First-principles data

| Crystal | Space group | Functional | Mean distance from the Ti site to its 14 nearest neighbours [Å] |
|---|---|---|---|
| W3Ta2TiAl2 | Pm | r2SCAN | 2.938 |